r2SCAN predicts that the (10-10) Ru₂B₃ surface (space group P6₃/mmc) (remark: on (10−10), O next to B, H to B and Ru) has a dissociation barrier of adsorbed H₂O (r2SCAN) of 0.46 eV and an energy of the H₂O dissociation transition state with the r2SCAN functional of -0.259 eV. r2SCAN gives the (221) surface of Ta3Al2N (space group P4132) (remark: on the TaAlN side of (221), next to Ta) a dissociation barrier of adsorbed H₂O (r2SCAN) of 0.36 eV, an energy of dissociatively adsorbed H₂O with adjacent fragments, using the r²SCAN functional of -2.85 eV and an energy of the H₂O dissociation transition state with the r2SCAN functional of -0.948 eV. r2SCAN gives the (110) Fe₉Co₇ surface (space group Pm-3m) (remark: on the Fe5Co3 side of (110), O next to Fe, H to Co and Fe) a dissociation barrier of adsorbed H₂O (r2SCAN) of 0.55 eV, an energy of dissociatively adsorbed H₂O with adjacent fragments, using the r²SCAN functional of -1.87 eV and an energy of the H₂O dissociation transition state with the r2SCAN functional of -0.041 eV. r2SCAN predicts that the (001) Nb₂S surface (space group C2/m) (remark: on (001), next to Nb) has a dissociation barrier of adsorbed H₂O (r2SCAN) of 1.01 eV, a r2SCAN H₂O(g) dissociative chemisorption barrier of 0.30 eV, an energy of dissociatively adsorbed H₂O with adjacent fragments, using the r²SCAN functional of -0.96 eV and an energy of the H₂O dissociation transition state with the r2SCAN functional of 0.304 eV. r2SCAN predicts that the (001) Ta₆Nb₃Te₂S₃ surface (space group P2₁/m) (remark: on (001), next to Nb) has a dissociation barrier of adsorbed H₂O (r2SCAN) of 1.03 eV, a r2SCAN H₂O(g) dissociative chemisorption barrier of 0.31 eV, an energy of dissociatively adsorbed H₂O with adjacent fragments, using the r²SCAN functional of -0.87 eV and an energy of the H₂O dissociation transition state with the r2SCAN functional of 0.309 eV. r2SCAN predicts that the (0001) LiZnGe surface (space group P-6m2) (remark: on the Li side of (0001), O next to Li, H to Ge and Li) has a dissociation barrier of adsorbed H₂O (r2SCAN) of 0.58 eV and an energy of the H₂O dissociation transition state with the r2SCAN functional of -0.016 eV. r2SCAN predicts that the (0001) hcp scandium surface (remark: on (0001)) has a dissociation barrier of adsorbed H₂O (r2SCAN) of 0.07 eV, an energy of dissociatively adsorbed H₂O with adjacent fragments, using the r²SCAN functional of -3.91 eV and an energy of the H₂O dissociation transition state with the r2SCAN functional of -0.662 eV. r2SCAN gives the (121) surface of Li4Pr3Ge4 (space group Immm) (remark: on (121), O next to Li and Pr, H to Ge, Li and Pr) a dissociation barrier of adsorbed H₂O (r2SCAN) of 0.20 eV and an energy of the H₂O dissociation transition state with the r2SCAN functional of -0.719 eV. r2SCAN predicts that the (111) surface of CaIn2Bi (space group P4/mmm) (remark: on (111), O next to Ca, H to Ca and In) has a dissociation barrier of adsorbed H₂O (r2SCAN) of 1.12 eV, a r2SCAN H₂O(g) dissociative chemisorption barrier of 0.35 eV and an energy of the H₂O dissociation transition state with the r2SCAN functional of 0.355 eV. r2SCAN predicts that the (114) Sc₄NiIr₃ surface (space group I4/mmm) (remark: on (114), O next to Sc, H to Ir and Sc) has a dissociation barrier of adsorbed H₂O (r2SCAN) of 0.04 eV and an energy of the H₂O dissociation transition state with the r2SCAN functional of -0.879 eV. r2SCAN gives the (001) Cu₂₁Ag₁₉ surface (space group P1) (remark: on the CuAg side of (001), O next to Cu, H to Ag and Cu) a dissociation barrier of adsorbed H₂O (r2SCAN) of 1.21 eV, a r2SCAN H₂O(g) dissociative chemisorption barrier of 0.91 eV and an energy of the H₂O dissociation transition state with the r2SCAN functional of 0.91 eV. r2SCAN predicts that the (001) Ta₈Sn surface (space group I4/mmm) (remark: on (001), nearest to Ta) has a dissociation barrier of adsorbed H₂O (r2SCAN) of 0.15 eV and an energy of the H₂O dissociation transition state with the r2SCAN functional of -0.807 eV. r2SCAN gives the (10-12) TiVB₄ surface (space group P6/mmm) (remark: on (10−12), O next to Ti, H to B and Ti) a dissociation barrier of adsorbed H₂O (r2SCAN) of 0.56 eV, an energy of dissociatively adsorbed H₂O with adjacent fragments, using the r²SCAN functional of -1.14 eV and an energy of the H₂O dissociation transition state with the r2SCAN functional of -0.129 eV. r2SCAN predicts that the (010) LuGa₂ surface (space group Cmmm) (remark: on (010), O next to Lu, H to Ga and Lu) has a dissociation barrier of adsorbed H₂O (r2SCAN) of 0.67 eV, an energy of dissociatively adsorbed H₂O with adjacent fragments, using the r²SCAN functional of -1.36 eV and an energy of the H₂O dissociation transition state with the r2SCAN functional of -0.25 eV. r2SCAN predicts that the (001) Ti₂CuSb₃ surface (space group P-4m2) (remark: on (001), O next to Ti, H to Sb) has a dissociation barrier of adsorbed H₂O (r2SCAN) of 1.06 eV, a r2SCAN H₂O(g) dissociative chemisorption barrier of 0.79 eV, an energy of dissociatively adsorbed H₂O with adjacent fragments, using the r²SCAN functional of 0.08 eV and an energy of the H₂O dissociation transition state with the r2SCAN functional of 0.794 eV. r2SCAN predicts that the (112) NpRuGa₂ surface (space group Cmcm) (remark: on (112), O next to Np, H to Np and Ru) has a dissociation barrier of adsorbed H₂O (r2SCAN) of 0.58 eV and an energy of the H₂O dissociation transition state with the r2SCAN functional of -0.325 eV. r2SCAN predicts that the (001) Ta₄Mo₃Fe surface (space group Pmmm) (remark: on the TaFe side of (001), O nearest to Ta, H to Fe) has a dissociation barrier of adsorbed H₂O (r2SCAN) of 0.37 eV and an energy of the H₂O dissociation transition state with the r2SCAN functional of -0.425 eV. r2SCAN predicts that the (001) Sc₃SbTe₃ surface (space group P2₁/m) (remark: on (001), O next to Sc, H to Sc and Te) has a dissociation barrier of adsorbed H₂O (r2SCAN) of 0.96 eV, a r2SCAN H₂O(g) dissociative chemisorption barrier of 0.04 eV, an energy of dissociatively adsorbed H₂O with adjacent fragments, using the r²SCAN functional of -0.16 eV and an energy of the H₂O dissociation transition state with the r2SCAN functional of 0.041 eV. r2SCAN predicts that the (111) L12 Ni₃Pt surface (remark: on (111), O next to Ni, H to Pt) has a dissociation barrier of adsorbed H₂O (r2SCAN) of 0.86 eV, a r2SCAN H₂O(g) dissociative chemisorption barrier of 0.43 eV, an energy of dissociatively adsorbed H₂O with adjacent fragments, using the r²SCAN functional of -0.44 eV and an energy of the H₂O dissociation transition state with the r2SCAN functional of 0.434 eV. r2SCAN predicts that the (100) Nb₃C surface (space group Pmmn) (remark: on (100), next to Nb) has a dissociation barrier of adsorbed H₂O (r2SCAN) of 0.08 eV, an energy of dissociatively adsorbed H₂O with adjacent fragments, using the r²SCAN functional of -3.82 eV and an energy of the H₂O dissociation transition state with the r2SCAN functional of -0.798 eV. r2SCAN gives the (121) Cu₃Ag₂ surface (space group P4/m) (remark: on (121), O next to Cu, H to Ag and Cu) a dissociation barrier of adsorbed H₂O (r2SCAN) of 1.12 eV, a r2SCAN H₂O(g) dissociative chemisorption barrier of 0.80 eV and an energy of the H₂O dissociation transition state with the r2SCAN functional of 0.801 eV. r2SCAN predicts that the (001) Mg₂RhIn₅ surface (space group Cmcm) (remark: on (001), O next to Mg, H to In and Mg) has a dissociation barrier of adsorbed H₂O (r2SCAN) of 1.21 eV, a r2SCAN H₂O(g) dissociative chemisorption barrier of 0.96 eV and an energy of the H₂O dissociation transition state with the r2SCAN functional of 0.956 eV. r2SCAN predicts that the (001) surface of Ti3W2Re3 (space group Immm) (remark: on the first side of (001), O next to Re and Ti, H to Ti) has a dissociation barrier of adsorbed H₂O (r2SCAN) of 0.16 eV and an energy of the H₂O dissociation transition state with the r2SCAN functional of -0.482 eV. r2SCAN predicts that the (121) Hf₅MoSi₄ surface (space group P4/m) (remark: on (121), next to Hf) has a dissociation barrier of adsorbed H₂O (r2SCAN) of 0.27 eV, an energy of dissociatively adsorbed H₂O with adjacent fragments, using the r²SCAN functional of -3.13 eV and an energy of the H₂O dissociation transition state with the r2SCAN functional of -1.116 eV. r2SCAN predicts that the (010) TiWNi₆ surface (space group Pmm2) (remark: on the TiNi3 side of (010), O next to Ti, H to Ni and Ti) has a dissociation barrier of adsorbed H₂O (r2SCAN) of 0.43 eV and an energy of the H₂O dissociation transition state with the r2SCAN functional of -0.511 eV. r2SCAN gives the (001) ordered NiSn₀.₂₅Ge₀.₇₅ surface (space group P2₁/m) (remark: on the Ge side of (001), nearest to Ge and Ni) a dissociation barrier of adsorbed H₂O (r2SCAN) of 1.05 eV, a r2SCAN H₂O(g) dissociative chemisorption barrier of 0.56 eV, an energy of dissociatively adsorbed H₂O with adjacent fragments, using the r²SCAN functional of -0.58 eV and an energy of the H₂O dissociation transition state with the r2SCAN functional of 0.555 eV. r2SCAN predicts that the (112) YCoIn₅ surface (space group P4/mmm) (remark: on (112), O next to Y, H to In and Y) has a dissociation barrier of adsorbed H₂O (r2SCAN) of 0.82 eV, an energy of dissociatively adsorbed H₂O with adjacent fragments, using the r²SCAN functional of -1.04 eV and an energy of the H₂O dissociation transition state with the r2SCAN functional of -0.064 eV. r2SCAN predicts that the (001) surface of Mn2ZnN (space group Cmcm) (remark: on (001), next to Mn and Zn) has a dissociation barrier of adsorbed H₂O (r2SCAN) of 0.64 eV, a r2SCAN H₂O(g) dissociative chemisorption barrier of 0.19 eV, an energy of dissociatively adsorbed H₂O with adjacent fragments, using the r²SCAN functional of -1.19 eV and an energy of the H₂O dissociation transition state with the r2SCAN functional of 0.187 eV. r2SCAN gives the (0001) surface of Ti2In2N (space group R-3m) (remark: on (0001), next to In) a dissociation barrier of adsorbed H₂O (r2SCAN) of 1.00 eV, a r2SCAN H₂O(g) dissociative chemisorption barrier of 0.76 eV, an energy of dissociatively adsorbed H₂O with adjacent fragments, using the r²SCAN functional of 0.02 eV and an energy of the H₂O dissociation transition state with the r2SCAN functional of 0.759 eV. r2SCAN predicts that the (001) copper zinc tin sulphide surface (space group I-42m) (remark: on (001), O next to Cu, H to S) has a dissociation barrier of adsorbed H₂O (r2SCAN) of 1.88 eV, a r2SCAN H₂O(g) dissociative chemisorption barrier of 1.44 eV, an energy of dissociatively adsorbed H₂O with adjacent fragments, using the r²SCAN functional of 1.35 eV and an energy of the H₂O dissociation transition state with the r2SCAN functional of 1.443 eV. r2SCAN predicts that the (101) Ti₂Ge surface (space group I4/mcm) (remark: on (101), nearest to Ti) has a dissociation barrier of adsorbed H₂O (r2SCAN) of 0.23 eV, an energy of the H₂O dissociation transition state with the r2SCAN functional of -0.923 eV and an energy of dissociatively adsorbed H₂O with adjacent fragments, using the r²SCAN functional of -2.75 eV. r2SCAN predicts that the (210) surface of TiGe (space group Pnma) (remark: on (210), O next to Ti, H to Ge and Ti) has a dissociation barrier of adsorbed H₂O (r2SCAN) of 0.77 eV and an energy of the H₂O dissociation transition state with the r2SCAN functional of -0.053 eV.